{"formula": "monolayer Sb2Te3 on Ti3C2Cl2", "xc": "r2SCAN+rVV10", "unrelaxed W_sep [J/m^2]": 0.232, "interfacial separation d_int [Å]": 3.542, "WF of the contact [eV]": 4.527, "vacuum level shift on adding the 2D layer [eV]": 0.050}
{"formula": "Ti2CCl2/1L-GaS contact", "xc": "r2SCAN+rVV10", "unrelaxed W_sep [J/m^2]": 0.232, "interfacial separation d_int [Å]": 3.425, "WF of the contact [eV]": 4.540, "vacuum level shift on adding the 2D layer [eV]": 0.039}